Calculated properties

Formula	Space group	Case	Functional	Remark	Result
Ta2NbC3	P-3m1, #164	-	GGA-PBEsol	-	compression modulus 336 GPa
RhRu	P-3m1, #164	-	WC	-	calculated bandgap energy 0.0 eV
WTaC	P3m1, #156	in the TaNbC lattice	GGA-PBE	-	DOS within ~0.2 eV of E_F 0.356 states/eV per atom; ⟨v_F⟩ 6.513 10⁵ m/s
Ir2CuAl	P3m1	-	r²SCAN	-	cell volume per atom 14 Å³/atom
LaRbS2	R-3m, #166	-	GGA-PBEsol	-	softest optical mode frequency at q = 0 (negative if unstable) 68.58 cm-1; mean phonon thermal conductivity κ_ph at a temperature of 300 K 3.072 W/m-K; lattice thermal conductivity κ_⊥ (normal to c) at room temperature 3.665 W/m-K; lattice thermal conductivity in the c direction at room temperature 1.886 W/m-K; isotopically pure lattice thermal conductivity κ_pure at room temperature, averaged over x, y and z 3.089 W/m-K
InAl2N3	P-3m1, #164	-	GGA-PBEsol	without LO-TO splitting	highest phonon wavenumber at q = 0 (without LO–TO splitting) 701 cm-1
TaHfC2	P4/mmm, #123	superlattice, 1/1 stacking	PW91	-	DOS within ~0.4 eV of E_F 0.267 states/eV per atom; Drude ħω_p (rms average over x, y and z) 6.464 eV; Drude plasma frequency for light polarized in the basal plane 6.310 eV; c-axis Drude plasma frequency 6.762 eV; direction-averaged ρλ 9.887 10⁻¹⁶ Ω m²; basal-plane ρλ 10.36 10⁻¹⁶ Ω m²
ordered Zr0.5Hf0.5C	P4/mmm, #123	-	DFT-LDA	-	DOS within ~0.2 eV of E_F 0.140 states/eV per atom